First-principles data

crystal  space group  theory  result
monoclinic Pb2LiBr4Cl  C2/m  r²SCAN shifted to the HSE06 gap + spin-orbit coupling  refractive index at 589 nm in a direction 18° from the a axis 2.44; principal index of refraction at λ = 589 nm with vibration direction 42° from c 2.46; refractive index n along [010] at λ = 589 nm 2.51
tetragonal Ti-Cr-Mn compound Ti3CrMn4  P4/mmm  r²SCAN  mean net atomic charge of Ti from Bader analysis 1.09 e; mean net atomic charge of Cr from Bader analysis 0.17 e; mean net atomic charge of Mn from Bader analysis -0.86 e